Simulation summary

formula	space group	system	method	result
B2AlP2As	I-4m2	-	r2SCAN meta-GGA	mass density 3.400 g/cm³; mean nearest-neighbor separation 2.090 Å; length of lattice vector a 3.451 Å; c-axis length 15.21 Å; average distance from the B site to its 4 nearest neighbors 2.067 Å
C14 Be2W	P63/mmc	-	DFT-LDA	theoretical bandgap energy 0.00 eV
Ta-Co-Ga compound TaCo2Ga	I4/mmm	-	HSE03	theoretical bandgap energy 0.00 eV
Ti-Ga compound Ti5Ga	Cmmm	uniaxial strain ε = +3% along [001]	AM05	cell volume per atom 16.3 Å^3/atom